* otherwise clean InAs(110), reaction AsH3(g) + Cl* → AsH2* + HCl(g) (exchange with a surface group; the molecule's H atom bonds to the surface group's Cl atom, and the rest of the molecule stays on the surface) at a surface In atom, a neighbouring As bears H, 1.57 nm² cell: rev-vdW-DF2//r²SCAN+rVV10 (remark: not checked against measurements; no saddle was found) activation energy from the adsorbed state 1.19 eV
* HBr-covered MgO(100) (11.4 HBr/nm², initially bare), 1.41 nm² surface cell: HSE06//r²SCAN+rVV10 (remark: a rebuilt layer, which a real surface needn't reach) change in the vacuum level from the unmodified surface, with potentials aligned deep in the slab 3.22 eV
* the aqueous cleavage of the Si-Br bond of Si(SiH3)3-Br (a cluster model of silicon after a halogen's etch) by F⁻, 3 further explicit waters, etchant at 1 mol/L, associative path: ωB97M-V/C-PCM//B3LYP-D4 (remark: this method missed its lab check; the change with temperature is unreliable; rough, as its top isn't a saddle) log10 k (Eyring, per bond, k in s⁻¹, 80 °C, 1 M etchant) 5.2
* single Mn adatom on the Cu(110) surface: transition-state theory on r²SCAN+rVV10 (remark: this method missed its lab check on barriers) hop frequency per pathway in the easiest direction at 25 °C 8.3e+09 s⁻¹, hop frequency per pathway in the easiest direction at 100 °C 2.5e+10 s⁻¹, hop frequency per pathway in the easiest direction at 250 °C 8.7e+10 s⁻¹
* bare α-quartz SiO2(0001), closed by siloxane bridges, reaction Sn(NMe2)4 → Sn(NMe2)3* + NMe2* (dissociative adsorption), 1.44 nm² cell: HSE06-D3(BJ)//r²SCAN+rVV10 (remark: r2SCAN+rVV10 missed its lab check on barriers; may be largely strain) activation energy from the adsorbed state 3.37 eV, transition state energy with respect to the isolated reactants 2.61 eV, Ea,overall (largest energy increase from any state to a later one) 3.37 eV
* amorphous indium gallium oxide with an atomic In:Ga ratio of 2:1, Ga atom (bonded to 5 O; 3.89 Å from the defect) at an O vacancy holding one H (charge -1; as H on metal; the missing O was bonded to 4 In; nearest metals In at 2.1 Å, In at 2.2 Å, In at 2.3 Å, In at 2.4 Å and Ga at 2.7 Å): HSE06 on r²SCAN geometries (remark: such values missed their lab check; a learned potential made the glass; it may ionize in a larger cell; metals trap two of the electrons, and in HSE06 such forms are almost never as stable as charge +1) ⁷¹Ga quadrupolar coupling constant C_Q -11.2 MHz
* amorphous gallium zinc oxide with an atomic Ga:Zn ratio of 1:1, Zn atom (bonded to 4 O; 3.76 Å from the defect) at an O vacancy (charge +2; the missing O was bonded to 1 Ga and 2 Zn; nearest metals Zn at 1.9 Å, Ga at 2.4 Å, Zn at 2.4 Å, Ga at 2.7 Å and Zn at 2.8 Å): DFT-r2SCAN (remark: such values missed their lab check; a learned potential made the glass; the sign means little, as η is near 1) C_Q(⁶⁷Zn) -20.4 MHz, quadrupolar asymmetry parameter ηQ 0.90
* cleavage of the Si-H bond of SiH(CH3)2-H (a cluster model of hydrogen-rich SiC or SiCO) by OH⁻ in aqueous solution, plus 3 explicit H2O, etchant conc. 1 M, proceeding associatively: DLPNO-CCSD(T)/CBS//B3LYP-D4 plus ωB97M-V/SMD solvation (remark: this method missed its lab check; in ωB97M-V/SMD it lies below a neighboring minimum, so is no barrier from that side) TS3 free energy referenced to the free reactants (H transfer, 25 °C) 43.0 kJ/mol
* 0°-aligned MgBr2 van der Waals bilayer with no lateral offset (AbC AbC), stacking notation starts at the bottom, capitals mark anions: rev-vdW-DF2 (remark: not checked against measurements) valence band edge Ev relative to the vacuum above the top surface -7.488 eV, EC − E_vac,top -2.946 eV
* near-interface H interstitial in Si4O5N2/Si(001), 1.3 Å into Si, measured from interface 1, 1 N bonds (q = +1), 1 Si bonds (q = -1): DFT-r2SCAN (remark: one site in one model; one charge is only metastable; its rebonding leaves an atom further out short of a bond; its depth differs with its charge; the same calculation in HSE06 missed its lab check) +1/0 trap level above the silicon valence band edge 1.14 eV
* ZnSe (F-43m) at a substitutional N doping level of 6.9×10²⁰ cm⁻³ (Se-site dopant fraction x = 3.12%), neutral dopants on a regular lattice, r2SCAN cell of the dopant-free crystal, SOC off: TASK on r²SCAN geometries (remark: not checked against measurements) impurity scattering potential for holes (rms matrix element times cell volume) at q = 0.55 Å⁻¹ and 0.19 eV from the valence band edge 32 eV Å³
* SiMe3(NMe2) adsorbed on β-Si3N4(0001) with 6.0 Si-H and 6.0 NH per nm², coverage 0.67 per nm², intact: r²SCAN+rVV10 smallest interatomic distance between non-bonded adsorbate H and surface H atoms 2.11 Å, largest Si-N bond length change upon adsorption 0.018 Å
* reaction in water in which HF, acting with H3PO4, cleaves the Si–O bond of a Si(OSiH3)3-OSiH3 cluster used to model SiO2, with 3 extra water molecules treated explicitly, 1 mol L⁻¹ preassembled etchant, via an associative pathway: LC-ωPBE-D3(BJ)/SMD//B3LYP-D4 (remark: this method missed its lab check) complexation free energy at 25 °C (reactant complex minus separated reactants) 35.5 kJ/mol, ΔG at 25 °C from the separated reactants to the first transition state (Si–F bond formation with hydrogen transfer) 70.6 kJ/mol, G(first intermediate, adduct) − G(separated reactants) at 25 °C 54.2 kJ/mol, relative Gibbs energy of TS2 (hydrogen transfer, 25 °C, separated reactants as zero) 54.3 kJ/mol, ΔG(IM2) relative to isolated reactants (adduct, T = 25 °C) 52.2 kJ/mol, Gibbs energy ΔG of the Si–O bond-breaking transition state TS3 at 25 °C referenced to infinitely separated reactants 58.3 kJ/mol
* amorphous In-Zn oxide (In:Zn = 5:1), In atom (bonded to 5 O at 2.08 to 2.15 Å), defect-free, quenched sample 4: LAK on r²SCAN geometries (remark: such values missed their lab check, which had only other elements; a learned potential made the glass) quadrupole coupling constant C_Q of ¹¹⁵In 196 MHz
* a-In2O3, In atom (bonded to 5 O; 2.71 Å from the defect) at interstitial H (charge +1; as a hydroxyl; nearest metals In at 2.6 Å, In at 2.7 Å, In at 2.7 Å, In at 2.9 Å and In at 2.9 Å): DFT-r2SCAN (remark: not checked against measurements; a learned potential made the glass; without the cell's charged background, about 0.2 eV higher per unit of positive charge; with the core hole its sign may differ) initial-state chemical shift of the In 1s binding energy from its mean in the defect-free film -0.02 eV, defect-induced initial-state shift in the In 1s binding energy of the same atom 0.07 eV
* reaction SiHCl3* → SiHCl2* + Cl* on Si-terminated Mo3Si(110) precovered with 8.9 Cl per nm², surface cell area 1.35 nm²: rev-vdW-DF2 (remark: this method missed its lab check on clean surfaces' barriers; the saddle has no imaginary mode on a rigid slab; the surface itself rearranges; the layer rearranges into a higher form than its reference, and a lower one may exist; DFT didn't follow the whole path; the saddle is mainly another motion than the bond's breaking) activation energy (Ea) relative to the adsorbed reactant state 3.19 eV, transition-state energy relative to the gas-phase reactant 2.89 eV